Computed values

ZrPt₃Se₈ (zirconium platinum selenide) in C2/m by PBE+D3(BJ) → shortest distance from Pt to its first shell of neighbours 2.496 Å, longest distance from Pt to its first shell of neighbours 2.600 Å
Sr₂TiNbO₆ (strontium titanium niobium oxide) in P4/mmm by r2SCAN+rVV10 (remark: doubtful: it includes the strain energy of another functional's geometry) → energy of formation -3.40 eV per atom
La2NiInSb4 in P-4m2 by r2SCAN → density of states within about 0.2 eV of the Fermi level 0.240 states/eV per atom
As₂SiWO₈ in Pm by rev-vdW-DF2 → hole mass (harmonic mean over directions) 1.704 m_e
Ni5Zn4Ga in P4/m by PBE (remark: without LO-TO splitting) → top optical phonon 240 cm⁻¹
WMoSSe₃ in P3m1, -2% equibiaxial strain in (0001) by GFN1-xTB (tight binding) → volume 18.1 Å³ per atom
Au-Pb-Sn compound AuPb₂Sn₂ in Ccc2 by LAK → density of states within about 0.2 eV of the Fermi level 0.479 states/eV per atom
GeSiO₄ in Cmmm, +2.4% uniaxial deformation along [100], cell otherwise fixed by SevenNet-l3i5 (machine-learned potential) → energy relative to the unstrained cell 7.797 meV/atom, uniaxial stress, positive in tension 11.46 GPa
NbSiC2 in P3m1 by LDA (remark: doubtful: it includes the strain energy of another functional's geometry) → energy of formation 0.05 eV per atom
In₂TeSe, atomically thin sheet by PBE+D3(BJ) (remark: doubtful) → ionization potential 5.31 eV
TaNbN₂ (tantalum niobium nitride) in P3m1 by PBEsol → density of states within about 0.2 eV of the Fermi level 0.247 states/eV per atom, mean Fermi velocity 3.304 10⁵ m/s
ScInAlN₃ (scandium indium aluminum nitride) in P3m1 by PBEsol → lattice constant a 3.122 Å, lattice constant c 7.612 Å, density 5.913 g/cm³, mean distance to the nearest neighbour 2.171 Å, shortest distance from N to its first shell of neighbours 2.108 Å, longest distance from N to its first shell of neighbours 2.309 Å